{"formula": "Al5N2AsSb2", "sg": "Cm", "xc": "PET-MAD-S 1.6 (machine-learned potential)", "Voigt–Reuss–Hill shear modulus [GPa]": 46.63, "Young's modulus (Voigt–Reuss–Hill average) [GPa]": 119.1, "Poisson's ratio νH in the Hill approximation": 0.277, "longitudinal wave speed cL in a polycrystal [km s⁻¹]": 5.911, "polycrystalline shear wave velocity [km s⁻¹]": 3.282, "ΘD (elastic) [K]": 411.8}
{"formula": "orthorhombic Sr3PbO4", "sg": "Amm2", "case": "+4.5% biaxial strain in the (100) plane", "xc": "HSE06", "calculated VBM–CBM gap [eV]": 2.86}
{"formula": "rhombohedral Y2ZrN2", "sg": "R-3m", "xc": "RPA@r2SCAN", "formation energy per atom [eV/atom]": -1.44}
{"formula": "Y2Co2Te", "sg": "P-6m2", "xc": "LDA", "formation energy per atom [eV/atom]": -0.75}
{"formula": "monoclinic SnGeSeTe", "sg": "P2_1/m", "case": "-1% uniaxial strain along [010]", "xc": "optB88-vdW", "cell volume per atom [Å³/atom]": 29.0}
{"formula": "monoclinic AuBS2", "sg": "P2_1", "xc": "evGW0@PBEsol", "calculated smallest direct gap [eV]": 1.523}
{"formula": "Cu5AgSi", "sg": "P4/mmm", "case": "on the lattice of Pd5AgSi", "xc": "PBEsol", "electronic DOS in a window of about ±0.2 eV centered on the Fermi energy [states/eV per atom]": 0.397}
{"formula": "cubic IrPdCuAl", "sg": "F-43m", "case": "-1% uniaxial strain along [110]", "xc": "GAM", "calculated VBM–CBM gap [eV]": 0.00}